NaCl-type GaN with 25% Ca and 25% Zr substitution on the cation sublattice, σ = 0, single SQS configuration, Ga24Ca12Zr12N48
functional: r2SCAN+rVV10
effective CN of Ga: 4.2
mean bond distance of Ga to its bonded neighbours: 2.040 Å
effective CN of Zr: 5.6
mean bond distance of Zr to its bonded neighbours: 2.212 Å
effective CN of Ca: 5.7
mean bond distance of Ca to its bonded neighbours: 2.429 Å

layered hexagonal (held flat) GaN with In on 33.3% of the cation sites, stress-free, one quasi-random Ga32In16N48 cell
functional: r2SCAN+rVV10
effective CN of Ga: 3.5
mean bond distance of Ga to its bonded neighbours: 1.953 Å
effective CN of In: 4.2
mean bond distance of In to its bonded neighbours: 2.160 Å
effective CN of N: 3.5
mean bond distance of N to its bonded neighbours: 2.002 Å

wurtzite-structure GaN containing 4.17 at.% beryllium and 4.17 at.% titanium relative to total cations, σ = 0, single SQS configuration, Ga44Be2Ti2N48
functional: r2SCAN+rVV10
effective CN of Ga: 4.0
mean bond distance of Ga to its bonded neighbours: 1.943 Å
effective CN of Be: 3.9
mean bond distance of Be to its bonded neighbours: 1.817 Å
effective CN of Ti: 4.0
mean bond distance of Ti to its bonded neighbours: 1.924 Å

monoclinic Hf0.5Zr0.5O2 of space group P21/c doped with Y (6.25% of cation sites) and Ga (6.25% of cation sites), compensated by vacancies on 3.12% of O sites, σ = 0, single SQS configuration, Hf14Zr14Y2Ga2O62
functional: r2SCAN+rVV10
effective CN of Ga: 4.8
mean bond distance of Ga to its bonded neighbours: 1.973 Å
effective CN of O: 3.3
mean bond distance of O to its bonded neighbours: 2.124 Å

monoclinic (P21/c) HfO2 with Ga on 18.8% of the cation sites and compensating vacancies on 4.69% of the O sites, stress-free, one quasi-random Hf26Ga6O61 cell
functional: r2SCAN+rVV10
effective CN of Ga: 4.9
mean bond distance of Ga to its bonded neighbours: 1.950 Å
effective CN of Hf: 6.4
mean bond distance of Hf to its bonded neighbours: 2.111 Å
effective CN of O: 3.2
mean bond distance of O to its bonded neighbours: 2.081 Å

antipolar Pbca phase of Hf0.5Zr0.5O2 with Ga substituted on 6.25% of the cation sites and 1.56% of the O sites vacant for charge compensation, coherent with the (001) plane of the polar phase at -3% biaxial strain, in its own most stable orientation, one SQS supercell (Hf15Zr15Ga2O63)
functional: r2SCAN+rVV10
effective CN of Ga: 5.2
mean bond distance of Ga to its bonded neighbours: 1.990 Å
effective CN of Hf: 6.8
mean bond distance of Hf to its bonded neighbours: 2.126 Å
effective CN of Zr: 6.6
mean bond distance of Zr to its bonded neighbours: 2.134 Å

rock salt GaN with In on 8.33% of the cation sites, stress-free, one quasi-random Ga44In4N48 cell
functional: r2SCAN+rVV10
effective CN of Ga: 5.9
mean bond distance of Ga to its bonded neighbours: 2.114 Å
effective CN of In: 6.0
mean bond distance of In to its bonded neighbours: 2.225 Å
effective CN of N: 5.9
mean bond distance of N to its bonded neighbours: 2.121 Å

Ca-Ta co-doped h-BN-like GaN (8.33% Ca, 4.17% Ta of cation sites), constrained to be planar, σ = 0, single SQS configuration, Ga42Ca4Ta2N48
functional: r2SCAN+rVV10
effective CN of Ga: 3.7
mean bond distance of Ga to its bonded neighbours: 1.961 Å
effective CN of Ca: 4.7
mean bond distance of Ca to its bonded neighbours: 2.273 Å
effective CN of Ta: 4.1
mean bond distance of Ta to its bonded neighbours: 1.979 Å